DFT-PBEsol predicts that V2Mo2Al3 (R-3m) has a lowest Γ-point phonon frequency excluding acoustic modes (imaginary reported as negative) of 139.5 cm^-1. BEEF-vdW gives Zr2TiAl3 (P63/mmc) an electronic density of states near the Fermi level (within about 0.4 eV) of 0.958 states/eV per atom. PBE0 gives Cd5HgTe6 (R3) a calculated largest gap near E_F of 1.839 eV and a calculated E_LUMO − E_HOMO of 1.839 eV. DFT-r2SCAN gives Pt-site Ge in Cu3Au-type Pt3In (on 1 of 24 sublattice sites) a cell parameter a of 4.017 Å, an average of the 12 shortest interatomic distances from the doping site of 2.819 Å and a volumetric strain based on volume per atom of 0.176 %. HISS gives C-site Al (site 1 of 3) in Ge2Si3C3 (No. 6) (on 1 of 12 sublattice sites) an electronic density of states near the Fermi level (within about 0.4 eV) of 0.057 states/eV per atom. DFT-PBEsol gives a (1 0 1)-oriented Zr4CoPt surface (No. 124) (8.3 Å thick film) an electronic density of states near the Fermi level (within about 0.2 eV) of 1.145 states/eV per atom. DFT-r2SCAN predicts that a neutral Ga-on-Y antisite defect in Y4PdGa12 (No. 229) (34-atom supercell, referenced to the pure elements) (remark: doubtful) has a defect formation energy of 3.82 eV. HSEsol predicts that a neutral Sr vacancy in Sr2CaMoN4 (Pmn21) (32-atom cell) has a calculated largest gap near E_F of 2.091 eV, a calculated E_LUMO − E_HOMO of 0.207 eV, a total spin moment m_s of the cell of 2 μ_B and a highest spin magnetic moment among all atomic sites of 0.446 μ_B. DFT-r2SCAN gives a (1 1 0)-oriented CoNi4Cu5 surface (No. 12) (10.1 Å thick film) a vacuum work function of 4.60 eV. DFT (LDA) gives La2Pt4Al3Sn (No. 115) an electronic density of states near the Fermi level (within about 0.4 eV) of 0.595 states/eV per atom. DFT-HSE06 gives Ga substituting for Sn in SnGeSi4 (P-3m1) (1 in 6) an electronic density of states near the Fermi level (within about 0.4 eV) of 0.061 states/eV per atom. HISS gives a neutral Sc interstitial in Sc6GeSe2S3 (C2/m) (36-atom cell) an electronic density of states near the Fermi level (within about 0.4 eV) of 0.355 states/eV per atom.